First-principles data

Formula  Space group  System  Method  Result
magnesia (MgO)  #225  knocked-on magnesium atom, struck atom bonded to 6 O, 61.6 eV transferred, single event, 184 atoms per cell, 0 K, initial momentum along [0.39 -0.47 -1], 32° off the direction to a bonded atom, O lying 1.8 Å downrange at a lateral offset of 1.1 Å  r2SCAN molecular dynamics  distance of the struck atom from its site (at 33.99 fs) 3.73 Å; distance of the struck atom from its site (at 50.71 fs) 3.62 Å; distance of the struck atom from its site (at 78.89 fs) 3.45 Å; distance of the struck atom from its site (at 114.62 fs) 3.78 Å; distance of the struck atom from its site (at 173.06 fs) 3.40 Å; distance of the struck atom from its site (at 256.71 fs) 3.95 Å
silicon (Si)  #227  knocked-on silicon atom, struck atom bonded to 4 Si, 13.1 eV transferred, single event, 144 atoms per cell, 0 K, initial momentum along [-0.46 -1 -0.53], 60° off the direction to a bonded atom, Si lying 4.4 Å downrange at a lateral offset of 0.8 Å  r2SCAN molecular dynamics  distance of the struck atom from its site (at 37.62 fs) 2.76 Å; distance of the struck atom from its site (at 55.17 fs) 3.30 Å
aluminum nitride (AlN)  #186  knocked-on aluminum atom, hexagonal wurtzite lattice, struck atom bound to 4 nitrogen atoms, cell of 192 atoms at 0 K, knocked towards one of them at roughly 3° to the bond line, 3° from heading straight for a bonded atom and 108° from the hexagonal axis, initial line of flight missing the nitrogen atom 1.9 Å ahead by 0.1 Å, a single recoil of 20.6 eV  r2SCAN molecular dynamics  distance of the struck atom from its site (at 35.88 fs) 0.57 Å; distance of the struck atom from its site (at 54.55 fs) 0.11 Å; distance of the struck atom from its site (at 82.61 fs) 0.37 Å; distance of the struck atom from its site (at 122.49 fs) 0.07 Å; distance of the struck atom from its site (at 182.14 fs) 0.13 Å
SiGe  F-43m  recoiling Si atom, bonded to 4 Ge, 144-atom cell at 0 K, kicked about 3° off [-1-1-1], 68° from pointing at a bonded neighbour, on a line that passes 2.1 Å from the Ge atom 4.1 Å ahead, one trajectory after a recoil of 9.95 eV  r2SCAN molecular dynamics  distance of the struck atom from its site (at 4.04 fs) 0.33 Å; distance of the struck atom from its site (at 5.44 fs) 0.44 Å; distance of the struck atom from its site (at 8.31 fs) 0.67 Å; distance of the struck atom from its site (at 11.31 fs) 0.89 Å; distance of the struck atom from its site (at 17.65 fs) 1.33 Å; distance of the struck atom from its site (at 24.44 fs) 1.78 Å